Computed values

We ran MACE-MPA-0 (machine-learned potential) on Ag2PdSn (Pm) (-2% uniaxial strain along [001]) and found that its atomic volume is 18.2 Å^3/atom.